{"compound": "rhombohedral NiAg3Na3F8", "space_group": "R-3m", "method": "HSE", "largest magnitude of the magnetisation integrated over one Ni-centred atomic sphere [μB]": 1.75}
{"compound": "monoclinic TaTi2O6", "space_group": "C2/m", "method": "HSE", "theoretical VBM–CBM gap [eV]": 1.41}
{"compound": "monoclinic Mo2P4O15", "space_group": "P21", "method": "r2SCAN+U", "C46 [GPa]": 8.6}
{"compound": "BaMg2PtAu", "space_group": "I4mm", "method": "r²SCAN", "mean atomic volume [Å³ per atom]": 23.9}
{"compound": "tetragonal RhNiY2", "space_group": "P4/mmm", "method": "r²SCAN", "interband part of Im ε(ω) at a photon energy of 3 eV": 10, "interband part of Im ε(ω) at a photon energy of 5 eV": 9.3}
{"compound": "triclinic C6H5N2Cl", "space_group": "P-1", "method": "r2SCAN+rVV10", "bulk modulus [GPa]": 14}
{"compound": "tetragonal IrMo2Ta3", "space_group": "P4/mmm", "method": "r²SCAN", "ε1 at 633 nm": -4.2, "imaginary part of the dielectric constant at a wavelength of 633 nm": 36}
{"compound": "monoclinic PdNiSc2Sb2", "space_group": "Pm", "method": "r²SCAN", "per-atom electron population of the occupied Sc(3d) states": 1.9, "barycentre of the filled part of the Sc 3d band referenced to the valence band edge Ev [eV]": -2.53, "per-atom electron population of the occupied Ni(3d) states": 8.9, "barycentre of the filled part of the Ni 3d band referenced to the valence band edge Ev [eV]": -2.33, "per-atom electron population of the occupied Pd(4d) states": 9.3, "barycentre of the filled part of the Pd 4d band referenced to the valence band edge Ev [eV]": -4.16}
{"compound": "triclinic MnV3P6O24", "space_group": "P1", "method": "r2SCAN+U", "theoretical VBM–CBM gap [eV]": 0.71}
{"compound": "tetragonal In3ZnAu4Ba2", "space_group": "P-4m2", "method": "r²SCAN", "formation energy [eV per atom]": -0.60}
{"compound": "monoclinic TcAc2O6", "space_group": "P21/c", "method": "HSE", "theoretical VBM–CBM gap [eV]": 1.30}
{"compound": "monoclinic AuBiS2", "space_group": "Pm", "method": "r2SCAN+rVV10", "electron effective mass along a direction 13° from [001] [m₀]": 0.24, "me* (13° from a*) [m₀]": 0.30, "electron effective mass along b [m₀]": 0.45}